Calculated properties

Au₄CaSn₃Sr₂ (space group No. 115), Mössbauer signal from 119Sn nuclei; r2SCAN; average isomer shift relative to CaSnO₃ or SnO₂ 1.86 mm/s
Ba₃Mg₇Sn₄ (space group No. 12), Mössbauer signal from 119Sn nuclei; r2SCAN; average isomer shift relative to CaSnO₃ or SnO₂ 1.90 mm/s
In₆Mg₃Sn₂ (space group No. 1), Mössbauer signal from 119Sn nuclei; r2SCAN; average isomer shift relative to CaSnO₃ or SnO₂ 2.52 mm/s
Co₇Sn₈ (space group No. 10), Mössbauer signal from 119Sn nuclei; r2SCAN; average isomer shift relative to CaSnO₃ or SnO₂ 1.84 mm/s
Cu₃Sn (space group No. 166), Mössbauer signal from 119Sn nuclei; r2SCAN; average isomer shift relative to CaSnO₃ or SnO₂ 2.20 mm/s
Co₃Sn₇ (space group No. 229), Mössbauer signal from 119Sn nuclei; r2SCAN; average isomer shift relative to CaSnO₃ or SnO₂ 2.06 mm/s
La2Rh4PdSn3 (space group P-4m2), 119Sn Mössbauer spectrum; r2SCAN; average isomer shift relative to CaSnO₃ or SnO₂ 1.72 mm/s
IrPdSn₂ (space group No. 26), Mössbauer signal from 119Sn nuclei; r2SCAN; average isomer shift relative to CaSnO₃ or SnO₂ 1.73 mm/s
Au₂LaSn₂ (space group No. 11), Mössbauer signal from 119Sn nuclei; r2SCAN; average isomer shift relative to CaSnO₃ or SnO₂ 1.92 mm/s
AgSe₄Sn₃ (space group No. 139), Mössbauer signal from 119Sn nuclei; r²SCAN+rVV10; average isomer shift relative to CaSnO₃ or SnO₂ 3.34 mm/s
AlNi₁₅Sn₄ (space group No. 123), Mössbauer signal from 119Sn nuclei; r2SCAN; average isomer shift relative to CaSnO₃ or SnO₂ 1.41 mm/s
Ga₃Sn₅ (space group No. 65), Mössbauer signal from 119Sn nuclei; r2SCAN; average isomer shift relative to CaSnO₃ or SnO₂ 2.83 mm/s
Pd₁₅Sn₄Y (space group No. 123), Mössbauer signal from 119Sn nuclei; r2SCAN; average isomer shift relative to CaSnO₃ or SnO₂ 1.72 mm/s
Sb₄Sn₃ (space group No. 166), Mössbauer signal from 119Sn nuclei; r²SCAN+rVV10; average isomer shift relative to CaSnO₃ or SnO₂ 2.75 mm/s
Ca₂IrPdSn₄ (space group No. 38), Mössbauer signal from 119Sn nuclei; r2SCAN; average isomer shift relative to CaSnO₃ or SnO₂ 1.93 mm/s